* AlH(CH3)2F adsorbed on Al/Ru-terminated RuAl(110): rev-vdW-DF2 shortest Al–Ru bond length between adsorbate and surface 2.52 Å, nearest-neighbour distance from adsorbate Al to surface Al 2.77 Å, shortest C–Ru bond length between adsorbate and surface 2.34 Å, shortest F–Al bond length between adsorbate and surface 2.12 Å, shortest H–Ru bond length between adsorbate and surface 1.81 Å, shortest H–Al bond length between adsorbate and surface 1.85 Å